Q: What does DFT-r2SCAN give for Mn substituting for Co at the Σ3 (112)[1-10] symmetric tilt grain boundary in fluorite CoSi2 (substituting for Co 3.2 Å from the boundary plane, one solute atom per 1.04 nm²) (remark: not checked against measurements)?
A: The bulk-to-segregation-site energy difference for the solute, substitutional in bulk CoSi<sub>2</sub> as reference (negative = exothermic segregation) is 0.03 eV.